First-principles data

A C atom (in CH2O; bonded to 2 H and O, and to O of the surface) of reacted HCHO (inserted into a surface Si-O bond) on amorphous SiO<sub>2</sub> surface with OH at an areal density of 4.1 nm⁻² (coverage 0.69 per nm²) was studied in r²SCAN+rVV10 (remark: one small patch, and a learned potential made the glass; the surface is metastable, as it has a lower form; other products may be lower), where its smallest bond length d(C–H) equals 1.09 Å, its longest C–H bond length equals 1.10 Å, its C-O bond distance equals 1.39 Å, its interatomic distance of the C-O bond (adsorbate to substrate) equals 1.42 Å and its perpendicular height above the outermost heavy atom of the adsorbate-free substrate equals -1.1 Å.